Simulation summary

HSE06 on r2SCAN geometries gives interstitial H (charge 0; as H on metal; nearest metals Zn at 1.7 Å, In at 2.1 Å, Ga at 2.7 Å, Zn at 2.8 Å and Ga at 3.0 Å) in amorphous InGaZnO4 (cooled at 270 K/ps) (remark: not checked against measurements; a learned potential made the glass; the structure isn't a minimum in HSE06; this form is never the stable one in HSE06) a standard deviation of the full EPR spectrum due to In, Ga and H hyperfine splittings of 34.5 mT, a standard deviation of the full EPR spectrum due to In, Ga and H hyperfine splittings excluding the largest-contributing nucleus of 15.6 mT and a participation ratio (PR) of the spin density as a fraction of a roughly 170-atom cell of 0.038.